First-principles data

B2 PdCu (Pm-3m); HSE06 (remark: without LO-TO splitting); maximum zone-center phonon frequency (no LO-TO splitting) 208 cm^-1
AsNO (No. 145), on the lattice of PNO; PBEsol (remark: without LO-TO splitting); maximum zone-center phonon frequency (no LO-TO splitting) 1000 cm^-1
In2Al2PSb3 (No. 115); LDA (remark: without LO-TO splitting); maximum zone-center phonon frequency (no LO-TO splitting) 341 cm^-1
ZnY2ScC (No. 123); HSE06 (remark: without LO-TO splitting); maximum zone-center phonon frequency (no LO-TO splitting) 472 cm^-1